DFT results

crystal  space group  case  theory  remark  result  experimental value
tetragonal dimagnesium silicate (Mg2SiO4)  I-42d, #122  at 6 GPa  DFT-HSE06  -  computed bandgap energy 7.01 eV  Mg2SiO4 (forsterite, Pnma) at ambient pressure: band gap = 8.4 eV (single crystal)
monoclinic GaAl3PSb3  Cm, #8  -  rMS-RPBEl  -  formation energy -0.22 eV atom⁻¹  -
Tl2Se5  I4/m  -  MS-PBEl  -  computed minimum direct energy gap 1.276 eV  -
Ti3AuAl2  P4/mmm  -  DFT-PBEsol  -  density 6.869 g/cc; average nearest-neighbor distance 2.802 Å; a-axis length 2.824 Å; cell parameter along the c axis 11.96 Å; mean Au-site bond distance (CN = 12) 2.841 Å  -
orthorhombic zinc metagermanate (ZnGeO3)  Amm2, #38  +2% uniaxial strain along [010]  DFT-r2SCAN  -  computed minimum direct energy gap 1.960 eV  -
TaMoAu2  Cmmm  -  DFT (LDA)  -  D(E) averaged from about 0.2 eV below to about 0.2 eV above EF 0.821 states/eV per atom; avg. Fermi velocity vF 4.351 10⁵ m/s  -
trigonal Ga2AlPAs2  P3m1, #156  +1.5% biaxial strain in the (0001) plane  evGW0@r2SCAN  -  computed minimum direct energy gap 2.009 eV  -
trigonal Be2HgZnTe4 (beryllium mercury zinc telluride)  P3m1, #156  -  DFT-PBEsol  without LO-TO splitting  ω_max(Γ) 480 cm^-1  -
RbAgSc2S4  P-6m2  on the lattice of RbKSc2S4  DFT-PBEsol  without LO-TO splitting  ω_max(Γ) 345 cm^-1  -
orthorhombic intermetallic Ag4Al  Cmmm, #65  -  DFT-PBEsol  -  formation energy 0.05 eV atom⁻¹  -
rhombohedral Pb2Sn2SeTe3  R3m, #160  +0.5% biaxial strain in the (0001) plane  r2SCAN+SOC  -  strain-induced change in total energy 0.322 meV per atom; mean in-plane stress σ∥ (positive = tensile) 0.310 GPa  -
orthorhombic Sc4BiSb3 (scandium bismuth antimonide)  Cmmm, #65  -  DFT-PBEsol  -  formation energy -0.92 eV atom⁻¹  -
trigonal Be2PbS3 (beryllium lead sulfide)  P-3m1, #164  -  TASK  -  D(E) averaged from about 0.2 eV below to about 0.2 eV above EF 0.034 states/eV per atom  -
orthorhombic intermetallic ZrVIr  Imma, #74  -  DFT (LDA)  -  D(E) averaged from about 0.2 eV below to about 0.2 eV above EF 0.783 states/eV per atom  -
tetragonal intermetallic TiNbWAl  P4mm, #99  at 2.5 GPa  WC  -  D(E) averaged from about 0.2 eV below to about 0.2 eV above EF 0.560 states/eV per atom; avg. Fermi velocity vF 2.787 10⁵ m/s  -
CsAlSe3  Cc  -  BEEF-vdW  -  formation energy -0.97 eV atom⁻¹  -
rhombohedral CoIrSi4 (cobalt iridium silicide)  R-3m, #166  -  DFT-r2SCAN  -  D(E) averaged from about 0.2 eV below to about 0.2 eV above EF 0.300 states/eV per atom; orientationally averaged unscreened plasma frequency 5.851 eV; in-plane Drude plasma frequency 6.421 eV; Drude plasma frequency for light polarized along c 4.502 eV; direction-averaged ρλ 11.45 10⁻¹⁶ Ω m²; ρλ figure of merit for basal-plane transport 9.557 10⁻¹⁶ Ω m²  -
SiSSe  Cc  -  PET-MAD-S 1.6 (machine-learned potential)  -  volume per atom 24.3 A^3/atom  -
tetragonal intermetallic Mg3RhCu2  P4/mmm, #123  -  DFT-PBEsol  -  C33 106.5 GPa; C44 68.79 GPa; ν_VRH 0.298; aggregate compressional wave velocity VP 5.080 km s⁻¹; transverse wave speed cT in a polycrystalline solid 2.727 km s⁻¹; ΘD (elastic) 368.0 K  -
wurtzite cadmium monosulfide  -  -2.25% uniaxial strain along [1-100], other dimensions held  mBJ  -  computed minimum direct energy gap 2.676 eV  unstrained CdS (hexagonal, P63mc): band gap = 2.42 eV
ceria (ceric oxide)  Fm-3m, #225  -4.5% biaxial strain in the (110) plane, other dimensions held  DFT-PBEsol  -  εs 22.0  unstrained CeO2 (Fm-3m): static permittivity = 21.2
hexagonal YNiGe (yttrium nickel germanide)  P6_3/mmc, #194  -  PET-OMat-S (machine-learned potential)  -  volume per atom 18.3 A^3/atom  -
orthorhombic intermetallic WMoPt2  Pmmm, #47  -  optB88-vdW  -  softest optical mode frequency at q = 0 (negative if unstable) 90.08 cm^-1  -
orthorhombic intermetallic Ti2Cr  Cmcm, #63  +2.4% uniaxial strain along [010]  DFT-r2SCAN  without LO-TO splitting  ω_max(Γ) 272 cm^-1  -